RPBE on rescaled rev-vdW-DF2 geometries predicts that the Rh(211) step surface with an atomic O adlayer (9.9 O atoms/nm²) (remark: the same calculation in rev-vdW-DF2 missed its lab check on pure metals) has an average adsorption energy per O atom relative to H$_2$O(g) − H$_2$(g), negative if exothermic of 0.96 eV.